1. YF3(010) facet, reaction Y* + 3 F* + 2 HCOOH(g) → Y vacancy + YF(HCOO)2(g) + 2 HF(g) at a top Y atom (originally bonded to 8 F), 1.66 nm² cell: ωB97M-V//r²SCAN+rVV10 (remark: r2SCAN+rVV10 missed its lab check on which materials etch) ΔE_rxn per atom removed (overall reaction) 6.03 eV
2. Mo(110) surface with a 1/2 ML (2×1) oxygen overlayer in threefold sites, surface Mo atom (bonded to 2 O and 10 Mo, and to N of the adsorbate; 1.0 Å below the adsorbate-free surface's top heavy atom) beside the adsorbed product of the step SiH3(NiPr2) → SiH3* + NiPr2*, coverage 0.89 per nm²: RPBE ΔSCF on r²SCAN+rVV10 geometries (remark: its lab check passed, but had no case like this; the product may have lower forms) Mo 3d5/2 binding energy (referenced to the Fermi level, calibrated to one measured line) 228.31 eV, Mo 3d5/2 binding energy shift relative to the substrate peak 0.41 eV
3. bare Cu(111), C atom (in C2H5; bonded to 2 H and C, and to 2 Cu of the surface) of the adsorbed product of the step ZnEt* → Zn* + Et* (earlier: ZnEt2 dissociates at its bond to Et), coverage 1.14 per nm²: r²SCAN+rVV10 (remark: the product may have lower forms) min. C-H bond distance 1.10 Å, d_max(C–H) 1.11 Å, C–C bond length 1.53 Å, shortest C–Cu bond length to the surface 2.14 Å, maximum C–Cu bond distance to the substrate 2.22 Å, height along the surface normal, measured from the adsorbate-free slab's topmost heavy atom 1.9 Å
4. the aqueous cleavage of the Ge-Si bond of Ge(SiH3)(OH)2-SiH3 (a cluster model of SiGe) by water, no further explicit waters, etchant at 1 mol/L, direct path with no adduct: PBE0-D3(BJ)/SMD//B3LYP-D4 (remark: this method missed its lab check; ωB97M-V's barriers for Ge and SiGe are far above those from measured etch rates) Gibbs energy of activation at 25 °C taken as the largest increase from the reactants or any preceding minimum 176.7 kJ mol⁻¹, per-bond log10 TST rate (rate in s⁻¹) in water alone at T = 25 °C -18.2